Simulation summary

formula	symmetry	case	functional	remark	result
WSSe	P3̄m1	isolated sheet, layer count 4	PBE+D3(BJ)	-	electron affinity 3.6 eV
In₂Pt	Fm3̄m	(111) face, 3.7 Å slab	GGA-PBEsol	-	work function 3.8 eV
BiSbTe3	R3m	sheet, 1 layer	PBE+D3(BJ)	-	electron affinity 4.2 eV
Zr₂CN	P4/mmm	neutral nitrogen-site vacancy, 32-atom simulation cell	GGA-PBEsol	-	density of states within about 0.4 eV of the Fermi level 0.247 states/eV per atom
Mo2GeSi3	Amm2	(010) surface, 9.1 Å film	GGA-PBE	doubtful: it includes the strain energy of another functional's geometry	surface energy 2.0 J/m²
In₃TiO₆	R3	-	RPBE	-	largest spin moment on one atom 0.384 μB
ordered Sn₀.₇₅Si₀.₂₅	P3m1	-	GGA-PBEsol	doubtful: it includes the strain energy of another functional's geometry	energy of mixing from Si and Sn in the P63/mmc structure 110.7 meV/atom
ZnNaAs	P4/nmm	neutral arsenic-site vacancy, 24-atom supercell, referenced to the pure elements	GGA-PBE	doubtful: it includes the strain energy of another functional's geometry	defect formation energy 2.1 eV